| compound | space group | theory | bulk modulus [GPa] |
|---|---|---|---|
| Co3NiCu | Imm2 | PET-OMat-S (machine-learned potential) | 182 |
| AgInGe2O6 | R-3 | MACE-MPA-0 (machine-learned potential) | 75 |
| CoCuRh4O8 | F-43m | CHGNet 0.3.0 (machine-learned potential) | 120 |
| Ge13Si | R3m | PBEsol | 69 |
| InGaPAs | P3m1 | GFN1-xTB (tight binding) | 64 |
| ordered Sn0.25Ge0.375Si0.375 | Cm | SevenNet-l3i5 (machine-learned potential) | 61 |
| GaBP2 | Pmc2_1 | PBEsol | 117 |
| YSc2Al2N5 | C2/m | PET-MAD-S 1.6+D3(BJ) (machine-learned potential) | 199 |
| Mg2CdZnO4 | C2/m | PBEsol | 158 |
| SnSi2GeO8 | Pm | PBE | 224 |
| ordered Hf2Al0.75Ga0.25 | P422 | SevenNet-l3i5 (machine-learned potential) | 113 |
| CrW3 | Fm-3m | PBE | 288 |
| Co3Pd | Pmm2 | SevenNet-0 (machine-learned potential) | 157 |
| Sc2SeTe2 | P-6m2 | PET-OMat-S (machine-learned potential) | 50 |
| MnRuP2 | P21/m | PET-OMat-S (machine-learned potential) | 193 |
| Pb4TeSSe2 | I4/mmm | MACE-MPA-0 (machine-learned potential) | 43 |
| InAlGa2O6 | Cm | SevenNet-0 (machine-learned potential) | 145 |
| HfTaNbC3 | I4mm | PET-MAD-S 1.6 (machine-learned potential) | 250 |
| In4As2PSb | I-4 | MACE-MPA-0 (machine-learned potential) | 51 |
| InGaSSe | R3m | PET-OMAD-S+D3(BJ) (machine-learned potential) | 36 |
| In6Te2Se3S | Cm | SevenNet-l3i5+D3(BJ) (machine-learned potential) | 24 |
| CoCu2 | I4/mmm | SevenNet-l3i5 (machine-learned potential) | 188 |
| Hg3ZnSe2S2 | Pm | PBEsol | 58 |
| GaScAl2O6 | R3 | SevenNet-0 (machine-learned potential) | 205 |
| ordered Ta0.5Nb0.5W6 | Cmmm | PET-OMAD-S (machine-learned potential) | 273 |
| ordered InSe0.25S0.75 | R3m | PBE+D3(BJ) | 29 |
| Mn2CuSn | Ama2 | PET-OMat-S (machine-learned potential) | 67 |
| In3PAs2 | Imm2 | PBE | 52 |
| Al3InSb2As2 | Cmm2 | PBE+D3 | 57 |
| CoAsP | P2_1 | PET-OMat-S (machine-learned potential) | 148 |
| Sc3TiN4 | Pm-3m | SevenNet-0 (machine-learned potential) | 207 |
| Li2Al2SeS3 | Pm | PBE | 34 |